We ran r²SCAN on Cu3TeS2 in C2/m and found that its N_3d(EF) of Cu in states/(eV·Cu atom) is 0.37, its N_5s(EF) of Te in states/(eV·Te atom) is 0.011, its N_5p(EF) of Te in states/(eV·Te atom) is 0.78 and its N_3p(EF) of S in states/(eV·S atom) is 0.55.